Simulation summary

We ran HSE06 on the (010) surface of W5Ag3 in Immm (11.3 Å film) and found that its work function Φ is 4.97 eV.

We ran LDA on a (110)-oriented surface of Ti$_3$FeRh$_2$ in P4/mmm, no. 123 (thickness t = 8.2 Å) and found that its work function Φ is 4.53 eV.

We ran rev-vdW-DF2 on a (11$\bar{2}$0)-oriented surface of RhPd in P3m1, no. 156 (thickness t = 8.1 Å) and found that its work function Φ is 5.01 eV.

When the (100) surface of MgGa2Al2 in I4/mmm (6.2 Å film) is calculated with PBEsol+D3, the work function Φ is 4.44 eV.

We ran r2SCAN on the (100) surface of BaLaSi2 in Cmcm (4.6 Å film) and found that its work function Φ is 2.83 eV.

When the (110) surface of RuPtP in F-43m (7.8 Å film) is calculated with r2SCAN+SOC, the work function Φ is 4.83 eV.

We ran r2SCAN on a (101)-oriented surface of NbPt$_3$Al$_2$ in P4/mmm, no. 123 (thickness t = 13.7 Å) and found that its work function Φ is 4.61 eV.

We ran vdW-DF-C09 on a (100)-oriented surface of V$_7$Cr in I4/mmm, no. 139 (thickness t = 6.2 Å) and found that its work function Φ is 4.52 eV.

When a (100)-oriented surface of MnAu$_6$Ag$_2$ in C2/m, no. 12 (thickness t = 8.6 Å) is calculated with r2SCAN, the work function Φ is 4.64 eV.

We ran HSE06 on the (001) surface of Nb5Ru6Pd in Immm (12.7 Å film) and found that its work function Φ is 4.62 eV.

When a (001) thin film of Hf$_2$Zn$_3$ (slab thickness of about 8 Å) is calculated with HISS, the work function Φ is 4.48 eV.

We ran HSE06 on the (110) surface of CuInSn in F-43m (4.5 Å film) (remark: doubtful) and found that its work function Φ is 4.25 eV.

We ran OFR2 on a (0001)-oriented surface of Pt$_3$In in P6$_3$/mmc, no. 194 (thickness t = 9.2 Å) and found that its work function Φ is 5.08 eV.

When the (010) surface of MgY3Ir3Zn2 in Amm2 (18.3 Å film) is calculated with HSE12s, the work function Φ is 2.89 eV.

When a (100)-oriented surface of Ti$_5$In$_2$Sn in I4/mmm, no. 139 (thickness t = 8.3 Å) is calculated with PBEsol, the work function Φ is 4.22 eV.

We ran vdW-DF2 on a (100)-oriented surface of BaMg$_2$AgGa in I4mm, no. 107 (thickness t = 7.0 Å) and found that its work function Φ is 3.42 eV.

When a (001) thin film of Au$_3$In (~10 Å thick, outermost In replaced by Sn) is calculated with PBEsol, the work function Φ is 4.68 eV.

We ran HSE06 on a (10$\bar{1}$1)-oriented surface of Au$_4$InGa$_2$ in R$\bar{3}$m, no. 166 (thickness t = 10.9 Å) and found that its work function Φ is 4.43 eV.

When a (110)-oriented surface of MnCo$_4$Al$_5$ in P4/mmm, no. 123 (thickness t = 8.0 Å) is calculated with HISS (remark: doubtful), the work function Φ is 4.61 eV.

When a (110)-oriented surface of V$_3$Cr in P4/mmm, no. 123 (thickness t = 6.2 Å) is calculated with HSE06, the work function Φ is 4.97 eV.

We ran HSE12+SOC on a (110) thin film of ZrRhCuIn (slab thickness of about 9 Å) and found that its work function Φ is 3.98 eV.

We ran BEEF-vdW on a (100)-oriented surface of V$_3$Mo$_4$ in I4/mmm, no. 139 (thickness t = 4.6 Å) and found that its work function Φ is 4.14 eV.

When a (100)-oriented surface of YAu$_2$Ga$_2$ in P4/nmm, no. 129 (thickness t = 8.5 Å) is calculated with HSE06 (remark: doubtful: the cells may differ in a second way, such as a distortion that only some of them made, so their differences needn't come from the stated change), the work function Φ is 3.96 eV.

We ran r2SCAN on a (010)-oriented surface of Ta$_2$Se$_3$ in P2$_1$/m, no. 11 (thickness t = 6.7 Å) and found that its work function Φ is 4.82 eV.